Simulation summary

According to r²SCAN, a Bi dopant on a Sb site (site 5 of 7) in Al₃In₄Sb₇ (Cm) (1/21 substitution) has a substitution energy of 0.43 eV.